DFT results

Task: estimate the HSE06 hybrid DFT result for Al-site Cd in AlN (aluminum nitride) (charge 0, spin 1/2, about C3v symmetry, nucleus: N with 3 Al at 1.83 to 1.87 Å and 1 Cd at 2.12 Å, 3.49 Å from the atom with the most spin, mean of 3 alike).
Answer: principal component of A(¹⁴N) with the smallest absolute value -1.78 MHz, ¹⁴N principal hyperfine coupling constant (middle by magnitude) -1.82 MHz, largest-magnitude principal value of the ¹⁴N hyperfine tensor 7.62 MHz and core-polarization contribution to the ¹⁴N isotropic hyperfine coupling constant -3.05 MHz